Simulation summary

1. WNbS4 (space group Cm), 2D slab, 2 layers thick: PBE+D3(BJ) cleavage energy 0.6 J/m2
2. TaWS4 (space group Cm), sheet, 1 layer: optB88-vdW cleavage energy 0.5 J/m2
3. orthorhombic SnS (space group Pnma), 2D slab, 2 layers thick: rVV10 cleavage energy 0.6 J/m2
4. MoWO6 (space group Pm), 2D slab, layer count 1: rVV10 cleavage energy 0.4 J/m2
5. alpha-SnO (space group P4/nmm), 2D slab, layer count 1: PBE+D3(BJ) cleavage energy 0.5 J/m2
6. Mo3SSe4Te (space group Cm), 2D slab, layer count 1: PET-OMat-S+D3(BJ) (machine-learned potential) cleavage energy 0.5 J/m2
7. WMoSe3Te (space group Pmc21), sheet, 2 layers: optB88-vdW cleavage energy 0.4 J/m2
8. ZrHfSe2Te2 (space group P2/m), 2D slab, layer count 1: PBE+D3(BJ) cleavage energy 0.5 J/m2
9. PdTa2Se6 (space group C2/m), 2D slab, layer count 1: r2SCAN+D3(BJ) cleavage energy 0.4 J/m2
10. hexagonal graphite (C), 2D slab, 2 layers thick: vdW-DF-cx cleavage energy 0.5 J/m2
11. Ti2N2ClBr (space group Pmm2), sheet, 1 layer: PBE+D3(BJ) cleavage energy 0.3 J/m2
12. BiSbSeTe2 (space group P2_1/m), 2D slab, 2 layers thick: PBE+D3(BJ) cleavage energy 0.4 J/m2
13. Mo2SSe3 (space group P2/m), 2D slab, layer count 1: PET-OMat-S+D3(BJ) (machine-learned potential) cleavage energy 0.5 J/m2
14. Bi2Te3 (space group R-3m), 2D slab, 3 layers thick: PET-MAD-S 1.6+D3(BJ) (machine-learned potential) cleavage energy 0.3 J/m2
15. YOI (space group P4/nmm), 2D slab, 3 layers thick: PBE+D3(BJ) cleavage energy 0.3 J/m2
16. In2SeS (space group R3m), 2D slab, layer count 1: SevenNet-0+D3(BJ) (machine-learned potential) cleavage energy 0.3 J/m2
17. Sn2TiS3Se3 (space group R3), 2D slab, 2 layers thick: SevenNet-0+D3(BJ) (machine-learned potential) cleavage energy 0.4 J/m2
18. SnTiHf4S12 (space group P-1), 2D slab, 2 layers thick: MACE-MPA-0+D3(BJ) (machine-learned potential) cleavage energy 0.4 J/m2
19. SnPtS4 (space group P2/m), sheet, 3 layers: PET-MAD-S 1.6+D3(BJ) (machine-learned potential) cleavage energy 0.4 J/m2
20. GaInSe2 (space group P-3m1), 2D slab, 2 layers thick: PBE+D3(BJ) cleavage energy 0.3 J/m2
21. W4Se7S (space group R3m), sheet, 2 layers: PBE+D3(BJ) cleavage energy 0.6 J/m2
22. WSSe (space group Cm), 2D slab, 2 layers thick: MACE-MPA-0+D3(BJ) (machine-learned potential) cleavage energy 0.5 J/m2
23. CoSBr (space group Pmmn), 2D slab, 2 layers thick: rVV10 cleavage energy 0.4 J/m2
24. PbBr2 (space group Pnma), 2D slab, 3 layers thick: r2SCAN+rVV10 cleavage energy 0.2 J/m2
25. GaTe (space group R3m), 2D slab, layer count 1: PBE+D3(BJ) cleavage energy 0.3 J/m2
26. Sb4SSe2Te3 (space group Cm), sheet, 1 layer: PET-OMat-S+D3(BJ) (machine-learned potential) cleavage energy 0.4 J/m2
27. Sn4Se5S3 (space group Cm), 2D slab, 2 layers thick: PBE+D3(BJ) cleavage energy 0.4 J/m2
28. In2Sb2S3Te3 (space group Cm), 2D slab, 2 layers thick: PBE+D3(BJ) cleavage energy 0.4 J/m2
29. NbSSe (space group R3m), 2D slab, 2 layers thick: PBE+D3(BJ) cleavage energy 0.6 J/m2
30. 2H-TaS2, 2D slab, 4 layers thick: PBE+D3(BJ) cleavage energy 0.6 J/m2
31. ReMoS4 (space group Pm), 2D slab, 2 layers thick: PBE+D3(BJ) cleavage energy 0.6 J/m2
32. Sn3ZnO4 (space group Amm2), sheet, 1 layer: PBE+D3(BJ) cleavage energy 0.4 J/m2